Calculated properties

When a C atom (in C5H5; bonded to H and 2 C, and to Si of the surface) of reacted MgCp2 (split into C5H5Mg (on N and Si) and C5H5 (on Si)) on β-Si3N4 (0001) surface without adsorbates (coverage 0.67 per nm²) is calculated with r2SCAN ΔSCF on r2SCAN+rVV10 geometries (remark: its lab check passed, but had no case like this; the surface is metastable, as it has a lower form; other products may be lower), the C 1s core-level binding energy (CLBE, from the surface's pre-adsorption vacuum level, aligned to one measured peak) is 289.50 eV.

When Pt on a lattice site in diamond (C) (net spin 3 μB at charge -1 and 2 μB at charge -2) is calculated with HSE06 + one-dimensional multiphonon theory (remark: such values missed their lab check badly, and real capture can be far faster), the electron capture cross-section σ_n at room temperature via direct multiphonon emission, defect charge q = -1 before capture is 2.1e-19 cm², the electron capture cross-section σ_n at 150 K via direct multiphonon emission, defect charge q = -1 before capture is 1.6e-20 cm², the electron capture cross-section σ_n at 450 K via direct multiphonon emission, defect charge q = -1 before capture is 6.4e-19 cm², the nonradiative electron capture coefficient at room temperature, direct multiphonon emission, for a center initially in charge state -1 is 3.6e-12 cm³/s and the local Arrhenius activation energy of the electron-capture cross-section σ_n at about 300 K, trap charge -1 before capture is 0.08 eV.

We ran rev-vdW-DF2 on the reaction CH3OH* → CH3O* + H* on Mo(321) precovered with 10.8 F per nm² (1.11 nm² cell) (remark: this method missed its lab check on clean surfaces' barriers; any barrier to entering the layer is left out) and found that its TS energy vs. gas-phase reactant is -0.07 eV.

When Mn diffusing by the vacancy mechanism in IrAl in Pm-3m (on Al's site, paired with a vacancy of Al) is calculated with RPBE on r2SCAN geometries (remark: not checked against measurements), the solute–vacancy binding enthalpy at 0 K (positive when the pair is bound) is -0.14 eV.

When gas-phase protolytic ligand exchange between NbCl5 and CH3C(O)OH forming Nb(CH3C(O)O)Cl4 and HCl is calculated with CCSD(T)//ωB97X-D3(BJ) (remark: the same calculation in ωB97M-V missed its lab check on transition metals' reaction enthalpies), the H(products) − H(reactants) at 298 K is -37.3 kJ mol⁻¹.

We ran HSE06 on r2SCAN geometries on an O atom (bonded to 1 In, 1 Ga and 1 Zn; 3.65 Å from the defect) at interstitial H (charge +1; as a hydroxyl; nearest metals Zn at 2.5 Å, In at 2.7 Å, Zn at 2.7 Å, In at 2.8 Å and Ga at 3.1 Å) in amorphous In-Ga-Zn oxide (In:Ga:Zn = 2:3:1) (remark: such values missed their lab check; a learned potential made the glass; includes a lasting rearrangement of the glass) and found that its ¹⁷O quadrupole coupling constant (C_Q) is 4.77 MHz.

When the gas-phase reaction ZrCpCl3 → ZrCl3 + Cp is calculated with a collision-limit estimate on r2SCAN-D4//PBE0-D3(BJ) (remark: not checked against measurements), the log10(k∞,max/s⁻¹) at 200 °C is -23.9, the log10(k∞,max/s⁻¹) at 300 °C is -16.4 and the log10(k∞,max/s⁻¹) at 400 °C is -11.1.

When the band of the antisymmetric Al-O stretch of OH bonded to Al (one mode per cell) at the reacting site before the step Al-O-H* + HfCl4 → Al-O-HfCl3* + HCl (earlier: AlMe3 monomer binds at O-H and loses Me as CH4, then H2O replaces the grafted group's Me with OH, releasing CH4 (twice)) on α-cristobalite SiO2(101) with 4.9 single silanols per nm² (1.6 nm² cell) is calculated with PBEsol (remark: not checked against measurements), the IR intensity per cell with the field normal to the surface is 14 km/mol.

We ran r2SCAN on an O atom (bonded to 1 In and 3 Zn at 1.98 to 2.17 Å) in non-crystalline In-Zn oxide of metal composition In:Zn = 1:2 (defect-free, quenched sample 7) (remark: such values missed their lab check; a learned potential made the glass; the sign means little, as η is near 1) and found that its ¹⁷O quadrupole coupling constant (C_Q) is -2.98 MHz and its quadrupole asymmetry parameter η is 0.97.

We ran r2SCAN on a Zn atom (bonded to 3 O; to 4 O without the defect; 3.77 Å from the defect) at an O vacancy with one H 2.7 Å away (charge -1; as H on metal; the missing O was bonded to 1 In, 1 Ga and 1 Zn; the metals nearest to the vacant site are Zn at 1.8 Å, In at 1.8 Å, In at 2.8 Å, In at 2.9 Å and Ga at 3.1 Å) in amorphous oxide with a metal composition of In:Ga:Zn = 4:2:3 (remark: such values missed their lab check; a learned potential made the glass; metals trap two of the electrons, and in HSE06 such forms are almost never as stable as charge +1) and found that its C_Q (e²qQ/h) of ⁶⁷Zn is 47.4 MHz and its quadrupole asymmetry parameter η is 0.69.

We ran DD-r2SCAN on Pb replacing Zn in wurtzite ZnO (in its lowest form at each charge) (remark: not checked against measurements) and found that its min eig(P_ij), elastic dipole tensor, q = +2, E_F − E_VBM = 0 (positive for expansion) is 11.5 eV, its elastic dipole tensor, middle principal component, q = +2, E_F at VBM, positive if the defect expands the lattice is 16.0 eV and its highest elastic dipole principal value for the defect with charge +2, Fermi level at the top of the valence band (expansion positive) is 16.0 eV.

When the reaction Co(iPr-amd)2* → Co(iPr-amd)* + iPr-amd* on Si-terminated CoSi2(111) precovered with 4.0 CH3 per nm² (1.49 nm² cell, iPr-amd: N,N'-diisopropylacetamidinate) is calculated with harmonic transition-state theory on r2SCAN+rVV10//rev-vdW-DF2 (remark: the same calculation in rev-vdW-DF2 missed its lab check on clean surfaces' barriers; the surface itself rearranges; the program warned about an electronic state; a lower path may have been missed; DFT didn't follow the whole path; may be too fast, as any rise to the separated fragments isn't counted; may be bound too weakly, as this method favours another spin), the log10(k_f/s⁻¹) at 200 °C is -3.9, the log10(k_f/s⁻¹) at 300 °C is -1.8, the log10(k_f/s⁻¹) at 400 °C is -0.3 and the log10 of the reactive sticking coefficient at 300 °C, neglecting site blocking by the layer is -13.4.

When Pd migration by the vacancy mechanism in RuSi in Pm-3m (on Si's site, paired with a vacancy of Si) is calculated with RPBE on r2SCAN geometries (remark: the same calculation in r2SCAN missed its lab check; may not be converged with the cell's size), the E_a for diffusion at constant c_v is 2.88 eV.

When a defect pair of the Si vacancy and B replacing Si in β-SiC (in its lowest form at each charge) is calculated with DD-r2SCAN (remark: the spin is unsure; not checked against measurements), the min eig(P_ij), elastic dipole tensor, q = -1, E_F − E_VBM = 0 (positive for expansion) is -5.5 eV, the elastic dipole tensor, middle principal component, q = -1, E_F at VBM, positive if the defect expands the lattice is -3.0 eV and the highest elastic dipole principal value for the defect with charge -1, Fermi level at the top of the valence band (expansion positive) is -2.8 eV.

When the gas-phase reaction MoH2Cp2 + Si(OCH3)(OSiH3)3 → MoH2(CH3O)Cp + Si(OSiH3)3(cyclo[CHCHCHCHCH]) (second reactant: a molecular model of a methoxy group; surface modeled: silica) is calculated with ωB97X-D3(BJ), the Mo–C interatomic distance for the bond that reacts in the first reactant is 2.22 Å, the Mayer bond order of the reacting Mo-C bond in the first reactant is 2.41, the Mo Hirshfeld charge (first reactant) is 0.35 e, the bond distance d(Si–O) (reactant 2, reacting bond) is 1.62 Å, the Mayer bond order of the second reactant's reacting silicon–oxygen bond is 1.24 and the Hirshfeld charge of the reacting Si atom in the second reactant is 0.6 e.

When solute Pt atoms in ZrB2 in P6/mmm (rich limits set by the pure elements or spontaneous vacancies, ignoring other compounds) is calculated with PBEsol on r2SCAN geometries (remark: not checked against measurements; may not be converged with the cell's size; this route is in doubt), the equilibrium activation energy for diffusion by the interstitial mechanism, relative to its most stable site (Zr-rich limit) is 9.59 eV and the equilibrium activation energy for diffusion by the interstitial mechanism, relative to its most stable site (B-rich limit) is 9.39 eV.